{"formula": "CdAs2O6", "sg": "P-31m, #162", "xc": "DFT (r2SCAN)", "mean electron mass [m_e]": 0.30}
{"formula": "Tl2HfSe3", "sg": "P21/m", "xc": "r²SCAN+rVV10", "mean electron mass [m_e]": 0.78}
{"formula": "2H-CuCrO2", "xc": "r²SCAN+U", "mean electron mass [m_e]": 0.93}
{"formula": "KLiGa2Sb2", "sg": "P3m1, #156", "xc": "r²SCAN+rVV10", "mean electron mass [m_e]": 0.33}
{"formula": "Re4Se3S5", "sg": "P1", "xc": "r²SCAN+rVV10", "mean electron mass [m_e]": 0.75}
{"formula": "ε-InSe", "sg": "P-6m2", "xc": "r²SCAN+rVV10", "mean electron mass [m_e]": 0.12, "expt.": "InSe (phase not stated): electron mass 0.143 m_e"}
{"formula": "ThNI", "sg": "P4/nmm, #129", "xc": "r²SCAN+rVV10", "mean electron mass [m_e]": 0.80}
{"formula": "Ca3S2Br2", "sg": "R-3m, #166", "xc": "HSE06 with spin-orbit coupling where it matters", "mean electron mass [m_e]": 0.76}
{"formula": "perovskite BiInO3", "sg": "Pna21, #33", "xc": "DFT (r2SCAN)", "mean electron mass [m_e]": 1.20}
{"formula": "Ba2FeNbO6", "sg": "P4/mmm, #123", "xc": "DFT (r2SCAN)", "mean electron mass [m_e]": 0.47}
{"formula": "HfGeTe4", "sg": "Cmc21", "xc": "r²SCAN+D4", "mean electron mass [m_e]": 0.43}
{"formula": "CuTe2I", "sg": "P21/c, #14", "xc": "DFT (r2SCAN)", "mean electron mass [m_e]": 1.08}